DFT results

With r²SCAN+D3(BJ)-ATM, we obtain for Cu2ZnSiS4 (Pmn21) (remark: doubtful: it includes the strain energy of another functional's geometry) a formation energy of -0.73 eV/atom. With r2SCAN meta-GGA, we obtain for a neutral Pt monovacancy ($\mathrm{V_{Pt}}$) (next to 5 Cu, 1 Ni and 6 Pt) in Pt$_{3}$NiCu$_{4}$ (Amm2) (cell size N$_{atoms}$ = 32) an average outward displacement of the defect's nearest neighbors of -0.055 angstrom and a maximum host-atom displacement of 0.116 angstrom. With HISS, we obtain for Ba2Ru2AsP (Imma) a computed band gap of 0.00 eV. With DFT (PBEsol), we obtain for the (11-20) surface of InAl3As2Sb2 (R3m) (10.6 Å film) a surface energy σ of 0.60 J m⁻². Calculations on the (010) surface of FeCo$_{5}$Ni$_{12}$ (Cmmm) (t$_{film}$ = 10.5 Å) with r²SCAN+rVV10 yield a total magnetic moment per atom of 1.15 μ_B/atom. Calculations on the (100) surface of Sc$_{5}$SnTe$_{5}$ (C2/m) (t$_{film}$ = 12.2 Å) with HSE06 hybrid DFT yield a computed band gap of 0.00 eV. Calculations on a Ge dopant on a Ga site ($\mathrm{Ge_{Ga}}$) in CuGa$_{2}$AsS$_{2}$ (I$\bar{4}$m2) (1 out of 10) with DFT (PBEsol) (remark: doubtful: the moment doesn't fit the electron count, so bands are partly filled on this k-mesh) yield a total spin magnetic moment of the cell of 0.695 μ_B and a maximum site-projected spin moment of 0.105 μ_B. Calculations on a Re dopant on a Cu site ($\mathrm{Re_{Cu}}$) in copper molybdate-III (P$\bar{1}$) (1 out of 4) with DFT (PBEsol) (remark: not the ground state; doubtful: the moment doesn't fit the electron count, so bands are partly filled on this k-mesh) yield a DOS within ~0.4 eV of E$_{F}$ of 0.403 states/eV per atom, a spin polarization around the Fermi energy of 6.36 %, a total spin magnetic moment of the cell of 1.326 μ_B and a maximum site-projected spin moment of 0.550 μ_B. With rVV10, we obtain for a neutral S monovacancy ($\mathrm{V_{S}}$) (site 1 of 3) in Sn$_{4}$S$_{3}$Se$_{2}$Te$_{3}$ (P3m1) (cell size N$_{atoms}$ = 36) a DOS within ~0.4 eV of E$_{F}$ of 0.382 states/eV per atom. Calculations on Mn substituting for Nb in fergusonite YNbO4 (C2/c) (1 in 4) with r2SCAN meta-GGA yield a substitution energy of 5.31 eV. With TM, we obtain for MoAl (P4/nmm) a computed band gap of 0.00 eV. With r²SCAN-L, we obtain for a Pb dopant on a Sb site ($\mathrm{Pb_{Sb}}$) (4-fold site) in LaCu$_{2}$Sb$_{2}$ (Cmme) (1 out of 12) a DOS within ~0.4 eV of E$_{F}$ of 0.289 states/eV per atom. Calculations on a Ga dopant on an Au site ($\mathrm{Ga_{Au}}$) (site 1 of 3) in Ca$_{3}$Au$_{4}$ (R$\bar{3}$) (1 out of 16) with r2SCAN meta-GGA yield a substitution energy of 0.99 eV. Calculations on a Cd dopant on a Sn site ($\mathrm{Cd_{Sn}}$) in Mn$_{3}$SnGe$_{2}$ (P6/mmm) (1 out of 6) with DFT-LDA yield a DOS within ~0.4 eV of E$_{F}$ of 0.850 states/eV per atom, a spin polarization around the Fermi energy of -1.07 %, a total spin magnetic moment of the cell of 33.98 μ_B and a maximum site-projected spin moment of 2.065 μ_B. Calculations on a (11$\bar{2}$0)-oriented film of CsPtF$_{6}$ (film thickness ~8 Å, plane indexed on the ordered lattice, Br replacing the outermost F atoms) with r2SCAN meta-GGA yield a DOS within ~0.2 eV of E$_{F}$ of 0.696 states/eV per atom. With WC, we obtain for the (110) surface of TaNi$_{2}$Al$_{3}$ (P4/mmm) (t$_{film}$ = 6.1 Å) (remark: doubtful: it includes the strain energy of another functional's geometry) a surface energy σ of 2.17 J m⁻².